First-principles data

With ωB97M-V//ωB97X-D3(BJ), we obtain for the gas-phase dissociation SiCl3(OiPr)⁻ → SiCl2(OiPr) + Cl⁻ (remark: not checked against measurements) a fragmentation energy at 0 K of 1.64 eV. Calculations on the gas-phase dissociation InCl2(OSiH3)⁺ → InCl2 + SiH3O⁺ (rearranged) with ωB97M-V//ωB97X-D3(BJ) (remark: not checked against measurements; the ion is at best metastable) yield a fragmentation energy at 0 K of -0.25 eV. With ωB97M-V//ωB97X-D3(BJ), we obtain for loss of Cl⁻ from gaseous AsOCl2⁻ to give AsOCl (remark: not checked against measurements) a fragmentation energy at 0 K of 1.91 eV. Calculations on the gas-phase dissociation MePO3H2⁺ → CH2P(O)(OH)2⁺ (rearranged) + H (parent molecule: methylphosphonic acid) with ωB97M-V//ωB97X-D3(BJ) (remark: not checked against measurements) yield a fragmentation energy at 0 K of 2.43 eV. With ωB97M-V//ωB97X-D3(BJ), we obtain for the gas-phase dissociation GeMeI3⁻ → GeI3⁻ + CH3 (remark: not checked against measurements) a fragmentation energy at 0 K of 1.16 eV. With ωB97M-V//ωB97X-D3(BJ), we obtain for the gas-phase dissociation MoO2Cl(NEt2)⁺ → MoO2(NEt2)⁺ + Cl (remark: not checked against measurements; the ion is at best metastable) a fragmentation energy at 0 K of 3.40 eV. With ωB97M-V//ωB97X-D3(BJ), we obtain for the unimolecular decomposition of the free NiI cation to I + Ni⁺ (remark: not checked against measurements; includes a large, rough spin-orbit shift; the double hybrid and the other functionals disagree; a ground state's spin is unsure) a fragmentation energy at 0 K of 1.87 eV. With ωB97M-V//ωB97X-D3(BJ), we obtain for the gas-phase dissociation SiH2MeCl⁻ → SiHMeCl⁻ + H (remark: not checked against measurements; the ion is at best metastable) a fragmentation energy at 0 K of 1.66 eV. With ωB97M-V//ωB97X-D3(BJ), we obtain for the gas-phase dissociation SeMe(CF3)⁻ (in loosely held pieces) → Se(CF3) + CH3⁻ (remark: not checked against measurements) a fragmentation energy at 0 K of 2.95 eV. Calculations on the gas-phase dissociation AlEt3⁻ → AlEt2 + C2H5⁻ with ωB97M-V//ωB97X-D3(BJ) (remark: not checked against measurements; the ion is at best metastable) yield a fragmentation energy at 0 K of 3.53 eV. With ωB97M-V//ωB97X-D3(BJ), we obtain for the gas-phase dissociation Si(OEt)3⁻ → Si(OEt)2 + OEt⁻ (remark: not checked against measurements) a fragmentation energy at 0 K of 2.64 eV. With ωB97M-V//ωB97X-D3(BJ), we obtain for the gas-phase dissociation MoCp(allyl)(CO)⁻ → MoCp(CO)⁻ + allyl (remark: not checked against measurements; a ground state's spin is unsure) a fragmentation energy at 0 K of 3.89 eV.